According to r2SCAN + SOC, cubic Zn2Ti3O8 has a valence spin splitting of 6 meV and a conduction spin splitting of 0.00 meV.
According to r2SCAN + SOC, MgIn2HfO6 in R3 has a valence spin splitting of 13 meV and a conduction spin splitting of 0.00 meV.
According to r2SCAN + SOC, KNaPdCl6 in P312 has a valence spin splitting of 27 meV and a conduction spin splitting of 5 meV.
According to r2SCAN + SOC, C10H20MoN2O2 in P-1 has a valence spin splitting of 0.00 meV, a valence spin splitting coefficient α of 0.00 eV Å, a conduction spin splitting of 0.00 meV and a conduction spin splitting coefficient α of 0.00 eV Å.
According to r2SCAN + SOC, Ra3V2S8 in R-3m has a valence spin splitting of 0.00 meV, a valence spin splitting coefficient α of 0.00 eV Å, a conduction spin splitting of 0.00 meV and a conduction spin splitting coefficient α of 0.00 eV Å.
At the r2SCAN + SOC level, tetragonal boropollucite CsSi2BO6 shows a valence spin splitting of 0.00 meV, a valence spin splitting coefficient α of 0.00 eV Å, a conduction spin splitting of 0.00 meV and a conduction spin splitting coefficient α of 0.00 eV Å.
According to r2SCAN + SOC, C11H12O2S2 in P21 has a valence spin splitting of 0.00 meV and a conduction spin splitting of 0.00 meV.
According to r2SCAN + SOC, Sr4CoNbO8 in Cmmm has a valence spin splitting of 0.00 meV, a valence spin splitting coefficient α of 0.00 eV Å, a conduction spin splitting of 0.00 meV and a conduction spin splitting coefficient α of 0.00 eV Å.
At the r2SCAN + SOC level, ThV4O12 in I41/acd shows a valence spin splitting of 0.00 meV, a valence spin splitting coefficient α of 0.00 eV Å, a conduction spin splitting of 0.00 meV and a conduction spin splitting coefficient α of 0.00 eV Å.
At the r2SCAN + SOC level, C14H12O2 in P-1 shows a valence spin splitting of 0.00 meV, a valence spin splitting coefficient α of 0.00 eV Å, a conduction spin splitting of 0.00 meV and a conduction spin splitting coefficient α of 0.00 eV Å.
At the r2SCAN + SOC level, cubic Cs2AgBiI6 shows a valence spin splitting of 0.00 meV, a valence spin splitting coefficient α of 0.00 eV Å, a conduction spin splitting of 0.00 meV and a conduction spin splitting coefficient α of 0.00 eV Å.
According to r2SCAN + SOC, InGaThCl6 in P-31c has a valence spin splitting of 0.00 meV, a valence spin splitting coefficient α of 0.00 eV Å, a conduction spin splitting of 0.00 meV and a conduction spin splitting coefficient α of 0.00 eV Å.
According to r2SCAN + SOC, FrK2As in Fm-3m has a valence spin splitting of 0.00 meV, a valence spin splitting coefficient α of 0.00 eV Å, a conduction spin splitting of 0.00 meV and a conduction spin splitting coefficient α of 0.00 eV Å.
According to r2SCAN + SOC, P2Te2O9 in Cc has a valence spin splitting of 0.00 meV and a conduction spin splitting of 30 meV.
At the r2SCAN + SOC level, Na2SrBr4 in Imma shows a valence spin splitting of 0.00 meV, a valence spin splitting coefficient α of 0.00 eV Å, a conduction spin splitting of 0.00 meV and a conduction spin splitting coefficient α of 0.00 eV Å.
According to r2SCAN + SOC, CaAlPaO5 in C2/c has a valence spin splitting of 0.00 meV, a valence spin splitting coefficient α of 0.00 eV Å, a conduction spin splitting of 0.00 meV and a conduction spin splitting coefficient α of 0.00 eV Å.
According to r2SCAN + SOC, Sr2H2Po in I4/mmm has a valence spin splitting of 0.00 meV, a valence spin splitting coefficient α of 0.00 eV Å, a conduction spin splitting of 0.00 meV and a conduction spin splitting coefficient α of 0.00 eV Å.
According to r2SCAN + SOC, Cs2TeBr2F4 in I4/mmm has a valence spin splitting of 0.00 meV, a valence spin splitting coefficient α of 0.00 eV Å, a conduction spin splitting of 0.00 meV and a conduction spin splitting coefficient α of 0.00 eV Å.
According to r2SCAN + SOC, Cs3Ag3As2 in R-3m has a valence spin splitting of 0.00 meV, a valence spin splitting coefficient α of 0.00 eV Å, a conduction spin splitting of 0.00 meV and a conduction spin splitting coefficient α of 0.00 eV Å.
At the r2SCAN + SOC level, C18H36N8O8S2 in P-1 shows a valence spin splitting of 0.00 meV, a valence spin splitting coefficient α of 0.00 eV Å, a conduction spin splitting of 0.00 meV and a conduction spin splitting coefficient α of 0.00 eV Å.
At the r2SCAN + SOC level, RaSi6ON8 in Imm2 shows a valence spin splitting of 2 meV, a valence spin splitting coefficient α of 0.07 eV Å, a conduction spin splitting of 1 meV and a conduction spin splitting coefficient α of 0.10 eV Å.
At the r2SCAN + SOC level, ordered Na0.5Li0.5F in R-3m shows a valence spin splitting of 0.00 meV, a valence spin splitting coefficient α of 0.00 eV Å, a conduction spin splitting of 0.00 meV and a conduction spin splitting coefficient α of 0.00 eV Å.
According to r2SCAN + SOC, Sr3ScSb3 in P21/c has a valence spin splitting of 0.00 meV, a valence spin splitting coefficient α of 0.00 eV Å, a conduction spin splitting of 0.00 meV and a conduction spin splitting coefficient α of 0.00 eV Å.
At the r2SCAN + SOC level, BaSr(CN2)Br2 in Cm shows a valence spin splitting of 0.00 meV and a conduction spin splitting of 0.00 meV.